DFT-r2SCAN gives Mg3MnO4 [Pm-3m, No. 221] a total magnetic moment per atom of 0.00 μB/atom.

DFT-r2SCAN predicts that TlPb2Ta3O10 [Amm2] has a calculated density of 9.12 g/cm^3 and an E_coh of 6.22 eV atom⁻¹.

r2SCAN+U+rVV10 gives BeMn2Si2O7 [P21] a maximum on-site magnetic moment of 4.28 μB, a Js of 0.00 T and an energy of the lowest non-ferromagnetic order relative to the ferromagnetic state of -2.7 meV per magnetic atom.

DFT-PBE predicts that L21 MnFe2P has a formation enthalpy of -0.24 eV atom⁻¹.

optB86b-vdW gives NbSeS [P-6m2, No. 187] a formation enthalpy of -1.00 eV atom⁻¹.

DFT-r2SCAN predicts that NaLi(N3)2 [P-1] has a calculated density of 1.92 g/cm^3 and an E_coh of 4.06 eV atom⁻¹.

r2SCAN+U predicts that Na2MnScO3F [P4/nmm] has a net magnetisation per magnetic atom with non-collinear spins allowed of 0.00 μB.

When LiB3O5 (Pna21) is measured, the band gap is 7.75 eV (298 K, direct). DFT-PBE predicts that LiB3O5 [P21, No. 4] has a computed band gap of 6.28 eV.